Calculations on La3Sc2GaTe9 [P31m] with vdW-DF-cx (remark: doubtful: it includes the strain energy of another functional's geometry) yield an energy relative to the composition-weighted average of LaScTe3 and LaGaTe3 in their P3m1 forms of 7.102 meV/atom.